DFT results

Mo3Au [Fm-3m] / WC / density of states within about 0.4 eV of the Fermi level: 1.155 states/eV per atom
ZrV [Pm-3m] / PBEsol / density of states within about 0.4 eV of the Fermi level: 1.558 states/eV per atom / spin polarisation near the Fermi level: -9.23 % / largest spin moment on one atom: 1.408 μB / energy of mixing from V and Zr in the Im-3m structure: 179.0 meV/atom
Ta3TiC4 [Pm-3m] / PBEsol / density of states within about 0.4 eV of the Fermi level: 0.302 states/eV per atom / shear modulus (Hill average): 231.9 GPa / Young's modulus (Hill average): 563.3 GPa / highest zone-centre vibration of the computed cell: 640.2 cm⁻¹ / energy of mixing from TaC and TiC in the Fm-3m structure: -46.75 meV/atom / Poisson's ratio (Hill average): 0.215
TaMo [P4/mmm], 3 + 3 superlattice / PBE / density of states within about 0.4 eV of the Fermi level: 0.689 states/eV per atom
ZrInN2 [P4/mmm] / r²SCAN / density of states within about 0.4 eV of the Fermi level: 0.278 states/eV per atom
Na [Im-3m] / r²SCAN / density of states within about 0.4 eV of the Fermi level: 0.439 states/eV per atom
pyrite-type OsS2 [Pa-3] / PBE (remark: doubtful) / density of states within about 0.4 eV of the Fermi level: 0.058 states/eV per atom
ZrTiN2 [P4/mmm], 1 + 1 superlattice / PBEsol / density of states within about 0.4 eV of the Fermi level: 0.407 states/eV per atom / Drude plasma energy (mean over directions): 7.842 eV / Drude plasma energy (in the basal plane): 7.834 eV / Drude plasma energy (along c): 7.858 eV / resistivity times mean free path, ρλ (mean over directions): 6.342 10⁻¹⁶ Ω m² / resistivity times mean free path, ρλ (in the basal plane): 6.365 10⁻¹⁶ Ω m²
PtAuCu6 [Fm-3m] / LDA / density of states within about 0.4 eV of the Fermi level: 0.253 states/eV per atom
D022 TaAl3 / vdW-DF-cx / density of states within about 0.4 eV of the Fermi level: 0.190 states/eV per atom
theta-TaN / LDA / density of states within about 0.4 eV of the Fermi level: 0.062 states/eV per atom
PdAs2 [Pa-3] / PBEsol / density of states within about 0.4 eV of the Fermi level: 0.250 states/eV per atom / shear modulus (Hill average): 54.83 GPa / Young's modulus (Hill average): 144.1 GPa / elastic constant C11: 244.9 GPa / elastic constant C12: 71.55 GPa / elastic constant C44: 39.99 GPa